spinel cobalt manganite
functional: Boltzmann equation in r2SCAN+U
remark: without scattering by spins
ratio of κph along the most conductive direction to that along the least conductive (300 K, Boltzmann equation, r²SCAN+U): 1.62
smallest eigenvalue of the κ_lat tensor (r2SCAN+U, T = 300 K): 13.91 W m⁻¹ K⁻¹
r2SCAN+U BTE lattice thermal conductivity κ_lat at 300 K, averaged over x, y and z: 19.65 W m⁻¹ K⁻¹

MgRh6GeAs3 in P-6m2, no. 187
functional: r2SCAN+rVV10
incompressibility: 198 GPa